Y3Co [Pnma], (001) surface, 15.4 Å film; r2SCAN+rVV10; WF: 3.44 eV
Ni8Pt2Fe, thin film exposing the (100) face, about 12 Å thick, orientation given in the ordered crystal's axes, with cobalt in place of the outermost platinum; r2SCAN; WF: 4.34 eV
TiPd3 [I4/mmm], (100) surface, 5.8 Å film; r2SCAN; WF: 4.48 eV
Nb2TaC3 [#129], (100) facet, 4.7 Å slab; HISS+SOC; WF: 4.07 eV
Pt4Ta3 [#139], (110) facet, 11.9 Å slab; HSE06; WF: 4.92 eV
NbHf4C2N3 [#107], (110) facet, 6.8 Å slab; HSE06; WF: 2.43 eV
Ga2Ag3Au8 [#65], (110) facet, 20.9 Å slab; PBEsol; WF: 4.75 eV
NiRuMo2 [#139], (100) facet, 3.8 Å slab; rMS-RPBEl; WF: 4.17 eV